{"compound": "tetragonal PbTiO₃", "space_group": "P4mm, no. 99", "system": "manganese incorporated on the titanium sublattice, optimal growth conditions for doping, Mn at -2.02 eV and Ti at -5.74 eV on a chemical-potential scale where the pure elements are 0", "method": "r2SCAN with HSE06 band edges", "remark": "the defect may not keep this charge in a larger cell; not checked against measurements", "E_form at the VBM (q = +3) [eV]": 1.41, "E_form at the VBM (q = +2) [eV]": 1.00}
{"compound": "cubic ordered In₀.₂₅Al₀.₇₅As", "space_group": "P4̄3m, no. 215", "system": "cadmium incorporated on the indium sublattice, ordered phase of the alloy, optimal growth conditions for incorporation, chemical potentials of -0.23 eV (Cd) and -0.68 eV (In) relative to their elemental references", "method": "r2SCAN with HSE06 band edges", "remark": "not checked against measurements", "E_form at the VBM (q = 0) [eV]": 1.04, "E_form at the VBM (q = -1) [eV]": 1.22, "formation energy with the Fermi level at midgap [eV]": 0.15}
{"compound": "tetragonal ordered In₀.₅Al₀.₅P", "space_group": "P4̄m2, no. 115", "system": "arsenic incorporated on the aluminum sublattice, optimal growth conditions for doping, As at -0.02 eV and Al at -1.49 eV on a chemical-potential scale where the pure elements are 0", "method": "r2SCAN with HSE06 band edges", "remark": "not checked against measurements", "E_form at the VBM (q = +2) [eV]": 0.02, "E_form at the VBM (q = +1) [eV]": 0.64, "E_form at the VBM (q = 0) [eV]": 1.68, "E_form at the VBM (q = -1) [eV]": 3.74, "E_form at the VBM (q = -2) [eV]": 6.12, "formation energy with the Fermi level at midgap [eV]": 1.68}
{"compound": "alpha-Ga₂O₃", "system": "platinum in an interstitial position, at the chemical-potential limit giving the lowest formation energy, Δμ(Pt) = 0 eV (elemental reference)", "method": "r2SCAN with HSE06 band edges", "remark": "a lower state may be missing; an unsure finite-size correction; the guest may have taken a host atom's site; not checked against measurements", "E_form at the VBM (q = +4) [eV]": -4.27, "formation energy with the Fermi level at midgap [eV]": 5.00}